{"compound": "Mg₂Cu₃Zn", "space_group": "R-3m", "system": "(10-11)-oriented surface", "method": "PET-MAD (on structures that it relaxed, not DFT)", "dissociative adsorption barrier of gas-phase NH₃ (MLIP, on MLIP-relaxed structures) [eV]": 0.26, "MLIP activation barrier Ea for dissociation of adsorbed NH₃ at MLIP-optimized geometries [eV]": 1.13}
{"compound": "TmNiBC", "space_group": "P4/nmm", "system": "(001)-oriented surface", "method": "PET-MAD (on structures that it relaxed, not DFT)", "dissociative adsorption barrier of gas-phase NH₃ (MLIP, on MLIP-relaxed structures) [eV]": 0.00, "MLIP activation barrier Ea for dissociation of adsorbed NH₃ at MLIP-optimized geometries [eV]": 0.70}
{"compound": "Th2Zn3Sb3N2", "space_group": "Imm2", "system": "(001) surface", "method": "PET-MAD (on structures that it relaxed, not DFT)", "dissociative adsorption barrier of gas-phase NH₃ (MLIP, on MLIP-relaxed structures) [eV]": 1.14, "MLIP activation barrier Ea for dissociation of adsorbed NH₃ at MLIP-optimized geometries [eV]": 2.05}